Computed values

Formula & Method & d$_{TS}$(ad–Ag), shortest, lowest-barrier hop [Å] & z$_{TS}$ − z$_{top}$(clean) for the lowest-barrier hop [Å] & Bader charge at the transition state of the lowest-barrier hop [e] & Magnitude of the adatom's Hirshfeld magnetic moment (spin only) at the easiest hop's transition state [μB] \\
\hline
individual Ni atom on the (111) surface of Ag & r²SCAN+rVV10 & 2.48 & 1.83 & 0.12 & 1.11 \\